compound & symmetry & system & theory & remark & result & lab value \\
\hline
ScBSe₃ & I-4m2, tetragonal & - & GGA-PBEsol & - & length of lattice vector a 3.579 angstrom; c-axis length 15.51 angstrom; ρ_calc 4.895 g/cm³; mean nearest-neighbour (NN) spacing 2.296 angstrom; minimum nearest-neighbour distance 2.140 angstrom & - \\
In3GaTe2Se2 & P3m1 & Hg substituting for In (next to 1 In and 3 Te), 1 in 12 & PBE+D3(BJ) & doubtful: the moment doesn't fit the electron count, so bands are partly filled on this k-mesh & total magnetic moment per cell 0.705 μ_B; maximum atom-resolved spin moment 0.035 μ_B & - \\
frankdicksonite (BaF₂) & - & (111)-oriented surface, thickness t = 14.4 Å & GGA-PBEsol & - & electron affinity χ 1.13 eV & - \\
Mn₂SrAs₂ & P-3m1, trigonal & (11-20)-oriented surface, thickness t = 7.9 Å & GGA-PBE & not the ground state & workfunction 3.39 eV & - \\
MoNb & Cmmm, orthorhombic & (010)-oriented surface, thickness t = 9.2 Å & GGA-PBE & - & workfunction 4.46 eV & - \\
TaYO₄ & I-4m2, tetragonal & (100)-oriented surface, thickness t = 8.0 Å & GGA-PBE & - & calculated bandgap 3.57 eV & bulk TaYO4 (phase not stated): optical gap 5.1 eV (absorbance spectrum) \\
tetragonal Pt₂Si & - & (100)-oriented surface, thickness t = 5.9 Å & GGA-PBE & - & workfunction 5.08 eV & Pt2Si (I4/mmm): work function 5.6 eV (approximate mid-value of reported values) \\
Au2InSnSb2 & R3m & (11-20) surface, 7.3 Å film & GGA-PBE & doubtful & average DOS within approximately ±0.2 eV of the Fermi level 0.486 states/eV per atom & - \\
LiNaH₂ & P4/mmm, tetragonal & - & GGA-PBE & - & ρ_calc 1.169 g/cm³; mean nearest-neighbour (NN) spacing 2.241 angstrom; mean interatomic distance between sodium and its 6 nearest neighbouring atoms 2.247 angstrom; mean interatomic distance between lithium and its 6 nearest neighbouring atoms 2.247 angstrom & - \\
SnGe₂SeTe₂ & P3m1, trigonal & As_Se, 1 of 4 replaced & LAK & doubtful: it includes the strain energy of another functional's geometry & energy of substitution 1.05 eV & - \\
NiPt₂Fe & Pmmm, orthorhombic & (110)-oriented surface, thickness t = 6.5 Å & optB88-vdW & - & magnetization M 1.13 μB per atom & - \\
ZrO₂ & Pca2₁, orthorhombic & (100)-oriented surface, thickness t = 10.5 Å & GGA-PBEsol & - & ionization potential (IP) 7.35 eV & - \\